Calculated properties

* amorphous InGaZnO4 of low density (5.53 g/cm³), O atom (bonded to 1 In, 1 Ga and 1 Zn; 2.63 Å from the defect) at an O vacancy holding one H (charge +1; as H on metal; the missing O was bonded to 2 In, 1 Ga and 1 Zn; nearest metals Ga at 1.8 Å, In at 2.2 Å, In at 2.6 Å, Zn at 3.6 Å and Zn at 3.7 Å): DFT (r2SCAN) (remark: not checked against measurements; a learned potential made the glass; includes a lasting rearrangement of the glass; without the cell's charged background, about 0.2 eV higher per unit of positive charge; with the core hole its sign may differ) initial-state O 1s core-level shift (CLS) from the mean O binding energy in the defect-free film -0.10 eV, change in the atom's initial-state O 1s binding energy on introducing the defect 0.10 eV
* F in place of one Si atom 2.7 Å below the Si-terminated IrSi(011) surface, axes b < a < c: BEEF-vdW on rescaled rev-vdW-DF2 geometries (remark: the same calculation in rev-vdW-DF2 missed its lab check on pure metals) incorporation energy of F in place of Si (F supplied by gaseous HF minus ½ H2, displaced atom going to crystalline Si) 4.75 eV, segregation energy relative to the equivalent site 4.5 Å below the surface (negative if this site is favored) 0.52 eV